Calculated properties

ordered W0.5Mo0.5Se2, sheet, in-plane strain: +2%, biaxial; HSE03; ionization potential: 5.62 eV
PbSnO2 (lead tin oxide), sheet, uniaxially strained by -0.75% along a shortest lattice vector; r²SCAN (remark: doubtful); ionization potential: 6.05 eV
S1 Te1 W1, sheet; RPBE (remark: doubtful); ionization potential: 5.24 eV
ZrSnS4 (zirconium tin sulfide), sheet; LDA; ionization potential: 6.67 eV
HAlO2, sheet; GGA-PBE; ionization potential: 5.72 eV
ordered WSe1.5S0.5, sheet, uniaxially strained by +1% along a shortest lattice vector; WC; ionization potential: 5.42 eV
SnS2 (tin sulfide), sheet; revPBE+D3(BJ); ionization potential: 5.83 eV
Bi2Te3 (bismuth telluride), sheet; GGA-PBEsol; ionization potential: 5.39 eV
SbScSeTe2, sheet; GGA-PBE (remark: doubtful); ionization potential: 4.40 eV
ordered InTe0.5Se0.5, sheet; PBEsol+D3(BJ) (remark: doubtful); ionization potential: 5.18 eV
Bi1 S1 Sc1 Te2, sheet, in-plane strain: +1%, biaxial; r²SCAN (remark: doubtful); ionization potential: 6.31 eV
Hg6 O7 Si2, sheet, uniaxially strained by +2.4% along a shortest lattice vector, transverse dimensions unchanged; LDA; ionization potential: 5.02 eV
TiSn3S8, sheet, on the lattice of ZrSn3S8; r²SCAN; ionization potential: 6.93 eV
WMoS4, sheet; LDA; ionization potential: 6.06 eV
HfS2 (hafnium sulfide), sheet, uniaxial strain ε_yy = +3%, y in-plane and ⊥ shortest lattice vector; r2SCAN+rVV10; ionization potential: 6.70 eV
As2 Ge3 P4 Si3, sheet, in-plane strain: +1%, biaxial; GGA-PBEsol (remark: doubtful); ionization potential: 5.58 eV